First-principles data

| crystal | symmetry | case | functional | remark | result | measured |
|---|---|---|---|---|---|---|
| GaScO3 | No. 12 | temperature: 300 | HSE | - | BTE-calculated κ_latt in the direction of easiest heat flow at room temperature (DFT-HSE06) 32.71 W/(m K); mean lattice contribution to the thermal conductivity at room temperature with all elements monoisotopic (Boltzmann equation, HSE06) 22.60 W/(m K); four-phonon scattering fraction for heat-carrying phonons at room temperature (BTE, HSE06) 3.5 %; phonon MFP at 50% of cumulative κ_L at room temperature from the HSE06 Boltzmann transport equation 66.7 nm; lattice thermal conductivity along the a axis at room temperature from the Boltzmann transport equation with HSE06 15.21 W/(m K); lattice thermal conductivity along the b axis at room temperature from the Boltzmann transport equation with HSE06 32.71 W/(m K) | - |
| Ta4Ba5O15 | No. 164 | - | HSE | - | BTE-calculated κ_latt in the direction of easiest heat flow at room temperature (DFT-HSE06) 3.08 W/(m K) | - |
| wurtzite-stannite MgCu2SiSe4 | - | - | HSE | - | BTE-calculated κ_latt in the direction of easiest heat flow at room temperature (DFT-HSE06) 3.57 W/(m K) | - |
| Zn2SnGeP4 | I-4 | - | HSE | - | BTE-calculated κ_latt in the direction of easiest heat flow at room temperature (DFT-HSE06) 32.84 W/(m K) | - |
| Cd2K3SbO6 | No. 12 | - | HSE | - | BTE-calculated κ_latt in the direction of easiest heat flow at room temperature (DFT-HSE06) 3.93 W/(m K) | - |
| barium metaniobate | No. 55 | - | HSE | - | BTE-calculated κ_latt in the direction of easiest heat flow at room temperature (DFT-HSE06) 6.33 W/(m K) | - |
| Mg2GaSbO6 | R3 | temperature: 300 | HSE | - | BTE-calculated κ_latt in the direction of easiest heat flow at room temperature (DFT-HSE06) 12.77 W/(m K); mean lattice contribution to the thermal conductivity at room temperature with all elements monoisotopic (Boltzmann equation, HSE06) 11.86 W/(m K); four-phonon scattering fraction for heat-carrying phonons at room temperature (BTE, HSE06) 4.2 %; phonon MFP at 50% of cumulative κ_L at room temperature from the HSE06 Boltzmann transport equation 65.8 nm; lattice thermal conductivity along the a axis at room temperature from the Boltzmann transport equation with HSE06 11.26 W/(m K); lattice thermal conductivity along the b axis at room temperature from the Boltzmann transport equation with HSE06 11.26 W/(m K) | - |
| LiNbO3-type lithium tantalate | - | temperature: 300 | HSE | - | BTE-calculated κ_latt in the direction of easiest heat flow at room temperature (DFT-HSE06) 7.28 W/(m K); mean lattice contribution to the thermal conductivity at room temperature with all elements monoisotopic (Boltzmann equation, HSE06) 5.98 W/(m K); four-phonon scattering fraction for heat-carrying phonons at room temperature (BTE, HSE06) 7.5 %; phonon MFP at 50% of cumulative κ_L at room temperature from the HSE06 Boltzmann transport equation 17.3 nm; lattice thermal conductivity along the a axis at room temperature from the Boltzmann transport equation with HSE06 5.31 W/(m K); lattice thermal conductivity along the b axis at room temperature from the Boltzmann transport equation with HSE06 5.31 W/(m K) | thermal conductivity = 4.2 W/(m K) (single crystal) |
| In2AgAsTe2 | No. 119 | temperature: 300 | HSE | - | BTE-calculated κ_latt in the direction of easiest heat flow at room temperature (DFT-HSE06) 3.17 W/(m K); mean lattice contribution to the thermal conductivity at room temperature with all elements monoisotopic (Boltzmann equation, HSE06) 2.71 W/(m K); four-phonon scattering fraction for heat-carrying phonons at room temperature (BTE, HSE06) 24.2 %; phonon MFP at 50% of cumulative κ_L at room temperature from the HSE06 Boltzmann transport equation 39.8 nm; lattice thermal conductivity along the a axis at room temperature from the Boltzmann transport equation with HSE06 3.17 W/(m K); lattice thermal conductivity along the b axis at room temperature from the Boltzmann transport equation with HSE06 3.17 W/(m K) | - |
| kesterite copper magnesium tin selenide | - | - | HSE | - | BTE-calculated κ_latt in the direction of easiest heat flow at room temperature (DFT-HSE06) 4.28 W/(m K) | - |
| Sr2P2Se6 | No. 14 | temperature: 300 | HSE | - | BTE-calculated κ_latt in the direction of easiest heat flow at room temperature (DFT-HSE06) 1.07 W/(m K); mean lattice contribution to the thermal conductivity at room temperature with all elements monoisotopic (Boltzmann equation, HSE06) 0.95 W/(m K); four-phonon scattering fraction for heat-carrying phonons at room temperature (BTE, HSE06) 8.4 %; phonon MFP at 50% of cumulative κ_L at room temperature from the HSE06 Boltzmann transport equation 21.9 nm; lattice thermal conductivity along the a axis at room temperature from the Boltzmann transport equation with HSE06 0.92 W/(m K); lattice thermal conductivity along the b axis at room temperature from the Boltzmann transport equation with HSE06 0.90 W/(m K) | - |
| SnHgK2Se4 | No. 121 | - | HSE | - | BTE-calculated κ_latt in the direction of easiest heat flow at room temperature (DFT-HSE06) 1.25 W/(m K); increase in lattice thermal conductivity on isotopic purification at room temperature (HSE06) 1.1 % | - |
| indium metaphosphate | No. 2 | temperature: 300 | HSE | - | BTE-calculated κ_latt in the direction of easiest heat flow at room temperature (DFT-HSE06) 2.92 W/(m K); mean lattice contribution to the thermal conductivity at room temperature with all elements monoisotopic (Boltzmann equation, HSE06) 2.68 W/(m K); four-phonon scattering fraction for heat-carrying phonons at room temperature (BTE, HSE06) 33.2 %; phonon MFP at 50% of cumulative κ_L at room temperature from the HSE06 Boltzmann transport equation 13.2 nm; lattice thermal conductivity along the a axis at room temperature from the Boltzmann transport equation with HSE06 2.51 W/(m K); lattice thermal conductivity along the b axis at room temperature from the Boltzmann transport equation with HSE06 2.69 W/(m K) | - |
| SbO3H | No. 14 | temperature: 300 | HSE | - | BTE-calculated κ_latt in the direction of easiest heat flow at room temperature (DFT-HSE06) 13.00 W/(m K); mean lattice contribution to the thermal conductivity at room temperature with all elements monoisotopic (Boltzmann equation, HSE06) 11.92 W/(m K); four-phonon scattering fraction for heat-carrying phonons at room temperature (BTE, HSE06) 10.8 %; phonon MFP at 50% of cumulative κ_L at room temperature from the HSE06 Boltzmann transport equation 61.5 nm; lattice thermal conductivity along the a axis at room temperature from the Boltzmann transport equation with HSE06 12.23 W/(m K); lattice thermal conductivity along the b axis at room temperature from the Boltzmann transport equation with HSE06 12.64 W/(m K) | - |
| stillwellite-type LaSiBO5 | No. 144 | - | HSE | - | BTE-calculated κ_latt in the direction of easiest heat flow at room temperature (DFT-HSE06) 5.75 W/(m K) | - |
| Zn2NiSeO6 | R3 | temperature: 300, grain: 20 | HSE | without scattering by spins | BTE-calculated κ_latt in the direction of easiest heat flow at room temperature (DFT-HSE06) 5.66 W/(m K); mean lattice contribution to the thermal conductivity at room temperature with all elements monoisotopic (Boltzmann equation, HSE06) 5.32 W/(m K); lattice thermal conductivity along the a axis at room temperature from the Boltzmann transport equation with HSE06 5.66 W/(m K); lattice thermal conductivity along the b axis at room temperature from the Boltzmann transport equation with HSE06 5.66 W/(m K); κ_L,c (300 K, BTE, HSE06) 4.44 W/(m K) | - |